Zn2PbO4 (space group Cmmm); SevenNet-0 (machine-learned potential); wavenumber of the lowest-lying optical phonon at the Brillouin zone centre (negative if imaginary) 65.14 cm^-1
MgY2F8 (space group C2/m), +1.5% uniaxial strain along [010]; r²SCAN (remark: without LO-TO splitting); maximum zone-center phonon frequency (no LO-TO splitting) 610 cm^-1
Ir1 Pt7 (space group Fm-3m); r²SCAN; cell volume per atom 15.2 Å3/atom
Cs1 H1 O1 (space group Cmc2_1); GGA-PBEsol (remark: without LO-TO splitting); maximum zone-center phonon frequency (no LO-TO splitting) 3318 cm^-1